AsRhZr (#157), neutral As on the Rh site, 27-site supercell by r²SCAN+rVV10 (remark: doubtful: the average over energy may be far from the value at the Fermi level itself, and can even change the other way) => density of states within about 0.4 eV of the Fermi energy 0.479 states/eV per atom
NZnZr2 (#194), B incorporated on the N sublattice, 25% B substitution by PBEsol => density of states within about 0.4 eV of the Fermi energy 0.660 states/eV per atom
AlC4TaTi6 (#187) by HSE06 => density of states within about 0.4 eV of the Fermi energy 0.365 states/eV per atom
Au5In4Ni (#2), Ga incorporated on the In sublattice (next to 4 Au and 2 Ni), 1 out of 12 by SOGGA => density of states within about 0.4 eV of the Fermi energy 0.401 states/eV per atom
Ag3SnSr2Zn4 (#21), Ga incorporated on the Zn sublattice (site 1 of 3), 1 out of 12 by SG4 => density of states within about 0.4 eV of the Fermi energy 0.449 states/eV per atom
S8SnVW2 (#44) by rVV10 => density of states within about 0.4 eV of the Fermi energy 0.268 states/eV per atom, spin polarisation in the vicinity of the Fermi level 24.75 %, largest atomic spin magnetic moment 1.003 Bohr magnetons
Co4FeHf (#216), Al incorporated on the Co sublattice, 1 out of 16 by PBEsol => density of states within about 0.4 eV of the Fermi energy 1.202 states/eV per atom, spin polarisation in the vicinity of the Fermi level -58.58 %, total magnetization of the cell 26.72 Bohr magnetons, largest atomic spin magnetic moment 2.719 Bohr magnetons
FeGa5Zr (#123), neutral Ga monovacancy (12-fold site), 28-site supercell by r²SCAN-L => density of states within about 0.4 eV of the Fermi energy 0.435 states/eV per atom
NbRuNiAl (I-4m2) by HSE06 => density of states within about 0.4 eV of the Fermi energy 0.241 states/eV per atom
CaCu3La2 (#123), Sr incorporated on the La sublattice, 1 out of 8 by r2SCAN => density of states within about 0.4 eV of the Fermi energy 0.745 states/eV per atom
Al2AuZr2 (#12), Pd incorporated on the Au sublattice, 25% Pd substitution by PBEsol => density of states within about 0.4 eV of the Fermi energy 0.668 states/eV per atom
O2RbYb (#166), F incorporated on the O sublattice, 1 out of 14 by HSE06 => density of states within about 0.4 eV of the Fermi energy 0.134 states/eV per atom
CoGe2Zr2 (#12), Hf incorporated on the Zr sublattice (15-fold site), 12.5% Hf substitution by HISS => density of states within about 0.4 eV of the Fermi energy 0.386 states/eV per atom
AgCu4In (#216), neutral Cu on the Ag site, 24-site supercell by HSE06 => density of states within about 0.4 eV of the Fermi energy 0.283 states/eV per atom
AlMg5Pt6 (#71), neutral Mg monovacancy (site 1 of 3), 24-site supercell by r2SCAN => density of states within about 0.4 eV of the Fermi energy 0.222 states/eV per atom
Mn2IrRhCo2Al2 (P-4m2) by r2SCAN => density of states within about 0.4 eV of the Fermi energy 0.625 states/eV per atom, spin polarisation in the vicinity of the Fermi level 28.13 %, largest atomic spin magnetic moment 3.295 Bohr magnetons
Hf2Nb2TiC5 (R-3m), Zr substituting for Hf, 16.7% Zr by r2SCAN => density of states within about 0.4 eV of the Fermi energy 0.240 states/eV per atom
RuIr7 (Fm-3m), neutral Ir vacancy (next to 12 Ir), 32-atom cell by optB86b-vdW => density of states within about 0.4 eV of the Fermi energy 0.991 states/eV per atom
Ge3Zr5 (#193), Sb incorporated on the Ge sublattice, 1 out of 12 by HSE06 => density of states within about 0.4 eV of the Fermi energy 0.403 states/eV per atom
GaNSc3 (#221), neutral Ga on the N site, 35-site supercell by PBEsol => density of states within about 0.4 eV of the Fermi energy 0.410 states/eV per atom
AlLa3O (#63), Zr incorporated on the La sublattice (15-fold site), 1 out of 18 by r2SCAN => density of states within about 0.4 eV of the Fermi energy 0.779 states/eV per atom
In4SSe (#12) by PBEsol+D3(BJ) => density of states within about 0.4 eV of the Fermi energy 0.290 states/eV per atom
Co10Ni3Pt3 (#44) by r2SCAN => density of states within about 0.4 eV of the Fermi energy 0.876 states/eV per atom, spin polarisation in the vicinity of the Fermi level -68.41 %, largest atomic spin magnetic moment 2.030 Bohr magnetons, enthalpy of mixing ΔH_mix from the Cmmm end members Co5Pt3 and Co5Ni3 3.930 meV atom⁻¹
AlInPSb (#156), neutral In monovacancy, 36-site supercell by HSE06 => density of states within about 0.4 eV of the Fermi energy 0.143 states/eV per atom